| Crystal | Case | Theory | Remark | ⁷¹Ga quadrupolar coupling constant C_Q [MHz] |
|---|---|---|---|---|
| low-density a-InGaZnO4 (ρ = 5.53 g/cm³) | Ga atom (bonded to 4 O; 2.93 Å from the defect) at interstitial H (charge +1; as a hydroxyl; nearest metals Ga at 2.3 Å, Zn at 2.6 Å, Zn at 2.7 Å, Ga at 2.9 Å and In at 3.1 Å) | LAK on r²SCAN geometries | such values missed their lab check; a learned potential made the glass; the sign means little, as η is near 1 | -10.8 |